First-principles data

When PCl3 adsorbed on a bare RuAl(110) slab (not dissociated, surface concentration 1.00E14 cm-2) is calculated with r²SCAN+rVV10 (remark: this method missed its lab check; at best metastable, as a reacted form is lower in r2SCAN+rVV10), the adsorbate binding energy Eb (more negative = stronger binding) is -2.70 eV. We ran r²SCAN+rVV10//rev-vdW-DF2 on cyclo[CH(CH3)CH2CH2CH2CH2] adsorbed on Sc/Si-terminated ScSi(010) (axes c < a < b) (remark: the same calculation in rev-vdW-DF2 missed its lab check) and found that its adsorption energy ΔE_ads (exothermic negative) is -0.72 eV and its ΔE_form (ref. CH4(g) and H2(g)) is 3.83 eV. We ran HSE06-D3//r²SCAN+rVV10 on benzotriazole adsorbed on α-quartz SiO2(0001) with 9.7 geminal silanols per nm² (not dissociated, surface concentration 0.70E14 cm-2) (remark: the same calculation in r2SCAN+rVV10 missed its lab check) and found that its adsorbate binding energy Eb (more negative = stronger binding) is -0.80 eV. When CF2/Ge(100)-p(2×2), clean surface with buckled dimers (not dissociated, surface concentration 0.78E14 cm-2) is calculated with rev-vdW-DF2//r²SCAN+rVV10 (remark: the same calculation in r2SCAN+rVV10 missed its lab check), the adsorbate binding energy Eb (more negative = stronger binding) is -1.59 eV. When HCHO on the bare ruthenium (0001) surface (not dissociated, surface concentration 0.99E14 cm-2) is calculated with RPBE (remark: the same calculation in r2SCAN+rVV10 missed its lab check), the adsorbate binding energy Eb (more negative = stronger binding) is -0.63 eV. We ran ωB97M-V//r²SCAN+rVV10 on EtSH adsorbed on fluorinated monoclinic HfO2(-111), with 18.3 F per nm² (not dissociated, surface concentration 0.76E14 cm-2) (remark: not checked against measurements; the surface is metastable, as it has a lower form; a bond of the surface opens) and found that its adsorbate binding energy Eb (more negative = stronger binding) is -0.93 eV. We ran optB88-vdW//rev-vdW-DF2 on Al(CH3)2Cl adsorbed on W(110) (remark: the same calculation in rev-vdW-DF2 missed its lab check; some starts fell apart, so it may be short-lived) and found that its adsorption energy ΔE_ads (exothermic negative) is -2.03 eV and its E_f (vs. Al(s), CH4(g), HCl(g), H2(g)) is -2.10 eV. When the BCl3/Rh(211) adsorption system is calculated with RPBE//rev-vdW-DF2 (remark: the same calculation in rev-vdW-DF2 missed its lab check), the adsorption energy ΔE_ads (exothermic negative) is -0.64 eV and the formation energy w.r.t. HCl(g) + BH3(g) + H2(g) is -2.77 eV. We ran RPBE-D3//r²SCAN+rVV10 on SiMe3Cl adsorbed on bare hexagonal La2O3(0001) (not dissociated, surface concentration 0.83E14 cm-2) (remark: not checked against measurements; at best metastable, as a reacted form is lower in r2SCAN+rVV10) and found that its adsorbate binding energy Eb (more negative = stronger binding) is -0.42 eV. We ran ωB97M-V//r²SCAN+rVV10 on thiophene adsorbed on β-Si3N4(0001) with 6.0 F and 6.0 NH per nm² (not dissociated, surface concentration 0.67E14 cm-2) (remark: not checked against measurements) and found that its adsorbate binding energy Eb (more negative = stronger binding) is -0.52 eV. We ran rev-vdW-DF2 on CO adsorbate on PtSi(011) with Si termination, indexed with axes b < a < c (remark: this method missed its lab check) and found that its adsorption energy ΔE_ads (exothermic negative) is -0.64 eV and its formation energy w.r.t. CH4(g) + H2O(g) + H2(g) is 2.11 eV. When (benzene)(1,3-cyclohexadiene)ruthenium adsorbed on bare TiN(100) (not dissociated, surface concentration 0.86E14 cm-2) is calculated with r²SCAN+rVV10 (remark: this method missed its lab check; partly dissociated, with a bond stretched by over 18%), the adsorbate binding energy Eb (more negative = stronger binding) is -1.12 eV. We ran rev-vdW-DF2 on NH2 on NH-terminated θ-TaN(0001), a complete NH layer occupying the next N sites (not dissociated, surface concentration 1.12E14 cm-2) (remark: not checked against measurements; an idealized termination; at best metastable, as a reacted form is lower in r2SCAN+rVV10; a bond of the surface opens) and found that its adsorbate binding energy Eb (more negative = stronger binding) is -1.15 eV. We ran ωB97M-V//r²SCAN+rVV10 on OH on the fully Si–H terminated Si(110) surface (not dissociated, surface concentration 0.80E14 cm-2) (remark: not checked against measurements; a bond of the surface opens) and found that its adsorbate binding energy Eb (more negative = stronger binding) is -2.17 eV. We ran rev-vdW-DF2//r²SCAN+rVV10 on GaMe3 adsorbed on fluorinated rutile SnO2(110), with 4.7 terminal F and 4.7 bridging F per nm² (not dissociated, surface concentration 0.78E14 cm-2) (remark: not checked against measurements; partly dissociated, with a bond stretched by over 18%; the gap nearly closes, so it's sensitive to the cell and method; depends on the slab's thickness; at best metastable, as a reacted form is lower in r2SCAN+rVV10) and found that its adsorbate binding energy Eb (more negative = stronger binding) is -1.21 eV. We ran ωB97M-V//r²SCAN+rVV10 on acetylacetone (enol) adsorbed on a free monolayer of WSe2 (not dissociated, surface concentration 0.66E14 cm-2) (remark: not checked against measurements) and found that its adsorbate binding energy Eb (more negative = stronger binding) is -0.64 eV. We ran RPBE//rev-vdW-DF2 on cyclo-CH2CH2CH2CHCH adsorbed on Mo(321) (remark: the same calculation in rev-vdW-DF2 missed its lab check) and found that its adsorption energy ΔE_ads (exothermic negative) is -0.84 eV and its ΔE_form (ref. CH4(g) and H2(g)) is 4.53 eV. When CH3C(CH2)OH adsorbed on Ru/Si-terminated CsCl-type RuSi(110) is calculated with rev-vdW-DF2 (remark: this method missed its lab check), the adsorption energy ΔE_ads (exothermic negative) is -0.92 eV and the formation energy w.r.t. CH4(g) + H2O(g) + H2(g) is 2.42 eV. We ran rev-vdW-DF2//r²SCAN+rVV10 on aniline adsorbed on hydroxylated monoclinic ZrO2(-111), with 4.5 bridging OH per nm² (not dissociated, surface concentration 0.75E14 cm-2) (remark: not checked against measurements; a bond of the surface opens) and found that its adsorbate binding energy Eb (more negative = stronger binding) is -1.28 eV. We ran r²SCAN+rVV10 on the HCl adsorption complex on OH-covered amorphous InGaZnO4, with 6.9 OH groups/nm² (not dissociated, surface concentration 0.86E14 cm-2) (remark: not checked against measurements; one small patch, and a learned potential made the glass; the surface is metastable, as it has a lower form; at best metastable, as a reacted form is lower in r2SCAN+rVV10) and found that its adsorbate binding energy Eb (more negative = stronger binding) is -0.28 eV. We ran vdW-DF2 on NMe3 adsorbed on bare CoSi2(111), ending in a Si-Co-Si trilayer (not dissociated, surface concentration 0.91E14 cm-2) (remark: not checked against measurements) and found that its adsorbate binding energy Eb (more negative = stronger binding) is -0.79 eV. We ran RPBE-D3//r²SCAN+rVV10 on adsorption of MoO2Cl2 on fluorinated anatase TiO2(101) bearing 5.2 terminal and 5.2 bridging F per nm² (not dissociated, surface concentration 0.86E14 cm-2) (remark: not checked against measurements; at best metastable, as a reacted form is lower in r2SCAN+rVV10) and found that its adsorbate binding energy Eb (more negative = stronger binding) is -0.43 eV. When N,N'-dimethyl-2,4-pentanediimine (enamine) adsorbed on bare Cu(111) (coverage 1.14 per nm², intact) is calculated with r²SCAN+rVV10 (remark: this method missed its lab check), the adsorbate binding energy Eb (more negative = stronger binding) is -1.48 eV. When AlH2Br on the Al-terminated (110) surface of Al3Ti is calculated with rev-vdW-DF2 (remark: this method missed its lab check), the adsorption energy ΔE_ads (exothermic negative) is -1.96 eV and the formation energy referenced to solid Al and gas-phase HBr and H2 is -2.13 eV. We ran RPBE//rev-vdW-DF2 on CH3N(CH3)CCH adsorbed on Al/Ni-terminated NiAl(110) (remark: the same calculation in rev-vdW-DF2 missed its lab check) and found that its adsorption energy ΔE_ads (exothermic negative) is -1.36 eV and its formation energy w.r.t. CH4(g) + NH3(g) + H2(g) is 5.92 eV. When CH4 adsorbed on a bare InP(110) slab (not dissociated, surface concentration 0.68E14 cm-2) is calculated with ωB97M-V//r²SCAN+rVV10 (remark: the same calculation in r2SCAN+rVV10 missed its lab check), the adsorbate binding energy Eb (more negative = stronger binding) is -0.26 eV. When pyrrolidine adsorbed on hydroxylated α-Al2O3(0001), with 15.3 bridging OH per nm² (not dissociated, surface concentration 0.73E14 cm-2) is calculated with RPBE-D3//r²SCAN+rVV10 (remark: not checked against measurements), the adsorbate binding energy Eb (more negative = stronger binding) is -0.71 eV. When atomic O adsorbed on a free sheet of graphene (coverage 0.77 per nm²) is calculated with rev-vdW-DF2//r²SCAN+rVV10 (remark: not checked against measurements), the adsorbate binding energy Eb (more negative = stronger binding) is -2.14 eV and the adsorption energy per half O2 molecule consumed, free O2 as reference is 0.95 eV. We ran rev-vdW-DF2 on AlCpI2 adsorbed on Al-terminated Al3Ta(110) (remark: this method missed its lab check) and found that its adsorption energy ΔE_ads (exothermic negative) is -2.61 eV and its E_f (vs. Al(s), CH4(g), HI(g), H2(g)) is 1.28 eV. We ran r²SCAN+rVV10 on H2O-adsorbed slab of hydroxylated tetragonal SrTiO3(001), SrO-ended, with 3.3/nm² OH bridging pairs of Sr and 3.3/nm² lattice OH (not dissociated, surface concentration 0.83E14 cm-2) (remark: not checked against measurements; the real surface's reconstruction is left out; the surface is metastable, as it has a lower form) and found that its adsorbate binding energy Eb (more negative = stronger binding) is -0.94 eV. We ran RPBE//rev-vdW-DF2 on Ir(acac)3 adsorbed on Al/Ir-terminated IrAl(110) (acac: acetylacetonate) (remark: the same calculation in rev-vdW-DF2 missed its lab check) and found that its adsorption energy ΔE_ads (exothermic negative) is 1.34 eV and its E_f (vs. Ir(s), CH4(g), H2O(g), H2(g)) is 21.55 eV. When Ru(EtCp)2 adsorbed on bare α-MoO3(010) (coverage 0.77 per nm², intact) is calculated with r²SCAN+rVV10 (remark: not checked against measurements; the gap nearly closes, so it's sensitive to the cell and method), the adsorbate binding energy Eb (more negative = stronger binding) is -1.11 eV.